dielectric-dependent range-separated hybrid r2SCAN run on free-standing single layer of 1T-HfSe2 with one adsorbed hydrogen atom finished: most stable charge with Fermi level in mid gap = 1 e, highest stable charge = 1 e, lowest stable charge = -1 e
r2SCAN+rVV10 run on O_Se in free-standing monolayer 1T-PtSe2 finished: most stable charge with Fermi level in mid gap = 0.00 e
r2SCAN+rVV10 run on P on Se's site in free-standing monolayer MoSSe (Janus 2H) finished: most stable charge with Fermi level in mid gap = -1 e
HSE06 run on Rh_Pd in a penta-PdS2 single layer without substrate finished: most stable charge with Fermi level in mid gap = 0.00 e, highest stable charge = 0.00 e, lowest stable charge = -1 e
HSE06 run on P adatom on a freestanding 2H-WSe2 monolayer finished: most stable charge with Fermi level in mid gap = 0.00 e, highest stable charge = 1 e, lowest stable charge = -1 e
dielectric-dependent range-separated hybrid r2SCAN run on an adatom of O on free-standing monolayer MoS2 (2H) under 4% biaxial tension finished: most stable charge with Fermi level in mid gap = 0.00 e, only stable charge = 0.00 e
dielectric-dependent range-separated hybrid r2SCAN run on Al replacing B next to a vacant N site in a free-standing h-BN monolayer finished: most stable charge with Fermi level in mid gap = 0.00 e, highest stable charge = 1 e, lowest stable charge = -1 e
HSE06 run on O_Se in free-standing monolayer 1T-SnSe2 finished: most stable charge with Fermi level in mid gap = 0.00 e, only stable charge = 0.00 e